DFT results

When Ga5P2Bi3 (Imm2) (-3% biaxial strain in the (100) plane) is calculated with LDA (remark: doubtful: the k-mesh, or the interpolation on it, may be too coarse), the electronic density of states near the Fermi level (within about 0.2 eV) is 0.076 states/eV per atom.
We ran PW91 on Fe2Co3Ni3 (P-4m2) (remark: doubtful: it includes the strain energy of another functional's geometry) and found that its formation enthalpy is -0.1 eV/atom.
We ran PBEsol on MgO (+1.5% biaxial strain in the (111) plane) and found that its ε(0) is 11. Experiment gives unstrained MgO (periclase, Fm-3m) a static permittivity of 9.7 (at 1 MHz).
When NaBaTiBiO6 (F-43m) (+2% uniaxial strain along [001], other dimensions held) is calculated with PET-OMAD-S (machine-learned potential), the elastic strain energy is 4.137 meV/atom and the applied uniaxial stress (σ > 0 for tension) is 4.863 GPa.
We ran r²SCAN on Na2CrFeF6 (C2/m) and found that its electronic density of states near the Fermi level (within about 0.2 eV) is 0.305 states/eV per atom, its spin polarisation of the electronic states near the Fermi level is -16.05 % and its maximum site-projected spin moment is 3.409 Bohr magnetons.
We ran PBEsol on TiCuAl (P3m1) and found that its modulus of rigidity (Hill average) is 41.66 GPa, its Young's modulus (Voigt–Reuss–Hill average) is 112.0 GPa, its elastic stiffness coefficient c11 is 172.7 GPa, its elastic stiffness coefficient c12 is 103.1 GPa, its elastic stiffness coefficient c13 is 66.41 GPa and its elastic stiffness coefficient c33 is 262.7 GPa.
We ran revPBE on Ag2YInS4 (I-4) and found that its calculated direct band gap is 1.477 eV.
When TiNbAl6 (C2/m) (-1.2% biaxial strain in the (100) plane) is calculated with PBEsol, the longest center-to-vertex distance in the Al coordination polyhedron is 2.889 Å and the relative change in the (100) interplanar spacing is 0.460 %.
We ran MACE-MPA-0+D3(BJ) (machine-learned potential) on Ba2YbSbO6 (Fm-3m) and found that its B_0 is 99 GPa.
When Ru2Ir5Co5 (P3m1) (-0.75% biaxial strain in the (0001) plane) is calculated with PBEsol, the unit cell dimension a is 2.637 Å, the cell length c is 24.84 Å, the crystallographic density D_x is 16.18 g/cm³, the mean nearest-neighbor separation is 2.525 Å, the shortest Ir–neighbor distance in the first coordination shell is 2.552 Å and the longest center-to-vertex distance in the Ir coordination polyhedron is 2.722 Å.
We ran AM05 on CoAlO3 (R-3) (at 9 GPa) (remark: doubtful) and found that its directionally averaged hole effective mass (harmonic mean) is 4.259 m₀.
When CdZnO2 (P3m1) is calculated with PBE, the formation enthalpy is -1.2 eV/atom.
We ran PBE on Pt2Pd (P-3m1) (remark: without LO-TO splitting) and found that its maximum zone-center phonon frequency (no LO-TO splitting) is 186 1/cm.
When BaSrHfZrO6 (Pmmm) (+0.5% uniaxial strain along [001]) is calculated with PBEsol, the elastic strain energy is 0.244 meV/atom and the applied uniaxial stress (σ > 0 for tension) is 1.161 GPa.
When Al5P4As (Imm2) is calculated with GFN1-xTB (tight binding) (remark: without LO-TO splitting), the maximum zone-center phonon frequency (no LO-TO splitting) is 410 1/cm.
When rock-salt VC (Fm-3m) (+2% biaxial strain in the (001) plane) is calculated with GFN1-xTB (tight binding), the lowest zone-center optical phonon frequency (negative if imaginary) is 372.5 1/cm.